Simulation summary

According to SCAN0, Cs2MoOI5 in I4mm (remark: not the ground state) has a maximum site-projected spin moment of 0.939 μ_B. According to r2SCAN meta-GGA, Co2As2O7 in C2/m (at 15 GPa) has a maximum site-projected spin moment of 2.623 μ_B. At the GGA-PBEsol level, Ni4SnSiO8 in F-43m (at 2 GPa) shows a maximum site-projected spin moment of 1.555 μ_B. According to DFT-LDA, OsHBr6 in C2/m (at 2 GPa) has a maximum site-projected spin moment of 1.138 μ_B. According to HISS, InGa3VSb5 in R3m has a maximum site-projected spin moment of 2.239 μ_B. At the HSE06 hybrid DFT level, Ba2SrMnReO8 in R3m shows a maximum site-projected spin moment of 1.644 μ_B. According to sX-LDA, ordered EuSe0.5Te0.5 in Pmmn has a maximum site-projected spin moment of 6.705 μ_B. At the r2SCAN+rVV10 level, FeTaO4 in I-4m2 (-3.6% (001) biaxial strain, out-of-plane dimension fixed) (remark: doubtful: the result may have an error that comes from the set-up or the analysis) shows a maximum site-projected spin moment of 3.841 μ_B. In the lab, unstrained FeTaO4 (P42/mnm) shows an ordered moment of 2.96 μB (for Fe, 77 K). At the r2SCAN meta-GGA level, Sr2MnSnO6 in I4/m (cell parameters taken from Sr2TiSnO6) shows a maximum site-projected spin moment of 2.678 μ_B. At the r2SCAN meta-GGA level, CuMoO4-III in P-1 (-4.5% (010) biaxial strain, out-of-plane dimension fixed) (remark: not the ground state; doubtful: two programs disagree under PBEsol) shows a maximum site-projected spin moment of 0.678 μ_B, a strain-induced change in total energy of 45.86 meV per atom and an average in-plane normal stress (+ tensile, − compressive) of -16.39 GPa. According to r2SCAN meta-GGA, Ba2RuTlO6 in Fm-3m (cell parameters taken from Ba2RuAlO6) has a maximum site-projected spin moment of 1.675 μ_B. According to HISS, V2HfWS8 in Pmm2 (cell parameters taken from V2TiWS8) has a maximum site-projected spin moment of 1.224 μ_B. At the rVV10 level, MoInOCl4 in C2 shows a maximum site-projected spin moment of 0.447 μ_B. According to HSE12s, Eu3Mg2Cu2P4 in P-3m1 has a maximum site-projected spin moment of 6.986 μ_B. At the HSE06 hybrid DFT level, MnGa2S3O in P1 (remark: doubtful: two programs disagree under PBEsol) shows a maximum site-projected spin moment of 4.246 μ_B. According to SCAN+rVV10, NiSnF6 in R-3 has a maximum site-projected spin moment of 1.795 μ_B. At the AM05+U level, Sc2NbVO7 in Cm shows a maximum site-projected spin moment of 1.801 μ_B. At the PBEsol+SOC level, YFeB2O6 in R-3 (remark: not the ground state) shows a maximum site-projected spin moment of 4.054 μ_B and a magnitude of the largest atomic orbital magnetic moment of 0.018 μ_B. At the MS2 level, LiRuF6 in P312 ((0001) plane strained biaxially by +1.2%) shows a maximum site-projected spin moment of 2.124 μ_B. At the r2SCAN meta-GGA level, SrRuTeO6 in P312 (at 10 GPa) shows a maximum site-projected spin moment of 1.275 μ_B. According to HSEsol, Cu2MoBr6 in R-3 has a maximum site-projected spin moment of 1.766 μ_B. According to HSE06 hybrid DFT, Fe2Ga2S5 in P-3m1 (+2.4% [11-20] uniaxial strain, lateral dimensions fixed) (remark: not the ground state) has a maximum site-projected spin moment of 3.638 μ_B. According to MN15-L, alpha-O (at 6 GPa) has a maximum site-projected spin moment of 0.839 μ_B. According to PBEsol+U, LiFeF4 in I-4 has a maximum site-projected spin moment of 3.850 μ_B. At the HSE06 hybrid DFT level, Fe2CoB2 in P2/m (remark: doubtful: the run may have ended in a false, metastable or unconverged electronic or spin state) shows a maximum site-projected spin moment of 2.896 μ_B. At the MN15-L level, Fr2MoOI5 in I4mm (under uniaxial strain of -4.5% in the [110] direction) (remark: not the ground state) shows a maximum site-projected spin moment of 1.043 μ_B. At the HSE06 hybrid DFT level, Na2MoBr6 in R-3 (-4.5% uniaxial strain along [11-20], other dimensions held) shows a maximum site-projected spin moment of 1.652 μ_B. At the r2SCAN meta-GGA level, MoF2Cl2 in P2/c (at 4.5 GPa) (remark: doubtful: differences from other cells or methods may come from unequal k-meshes, smearings or other settings) shows a maximum site-projected spin moment of 1.173 μ_B. According to PBEsol+U+SOC, NiSiO3 in R-3 (-0.75% uniaxial strain along [0001]) has a maximum site-projected spin moment of 1.754 μ_B and a magnitude of the largest atomic orbital magnetic moment of 0.172 μ_B. According to HISS, V2SSeTe2 in P3m1 has a maximum site-projected spin moment of 1.880 μ_B. At the PBEsol+SOC level, Fe2BiNbO6 in R3 shows a maximum site-projected spin moment of 3.577 μ_B and a magnitude of the largest atomic orbital magnetic moment of 0.067 μ_B. According to AM05, NaFeO6Cl in P312 has a maximum site-projected spin moment of 1.601 μ_B.